Calculated properties

## T-phase (P42/nmc) HfO2 (101) film with 5 layers of metal ions and vacuum on both sides, indexed on a 3.6 × 3.6 × 5.2 Å cell, with 2 × (O replaced by NH) on each face per 45 Å² cell
LDA on r2SCAN+rVV10 geometries results
remark: not checked against measurements; it may have no barrier to the lower form; sensitive to the arrangement of H; only metastable
abs. face-to-face vacuum-level offset: 0.00 eV

## isolated slab with 6 metal-atom layers built from bulk P21/c ZrO2 in the (001) orientation, with 2 NH3 taken up on each face per 27 Å² cell
r2SCAN on r2SCAN+rVV10 geometries results
remark: not checked against measurements; sensitive to the arrangement of H
abs. face-to-face vacuum-level offset: 0.00 eV

## a free-standing (001) film of 6 cation layers cut from tetragonal (P42/nmc) Hf0.5Zr0.5O2, indexed on a 3.6 × 3.6 × 5.2 Å cell, Hf and Zr in alternate planes, with 3 H2O taken up on each face per 26 Å² cell
LDA on r2SCAN+rVV10 geometries results
remark: not checked against measurements; the film left that phase as it relaxed, and what it became depends on the search; some molecules are loosely bound and turn easily; sensitive to the arrangement of H
abs. face-to-face vacuum-level offset: 0.00 eV

## freestanding 6-cation-layer (001) slab cleaved from bulk C2/m β-Ga2O3, indexed on a 12.2 × 3.0 × 5.8 Å cell, 2×1 cell, with 2 H2O taken up on each face per 37 Å² cell
r2SCAN on r2SCAN+rVV10 geometries results
remark: not checked against measurements; sensitive to the arrangement of H
abs. face-to-face vacuum-level offset: 0.00 eV